{"compound": "wurtzite CdO", "space_group": "P63mc", "method": "HSE06, harmonic", "centroid of the O partial phonon DOS (HSE06) [cm^-1]": 391}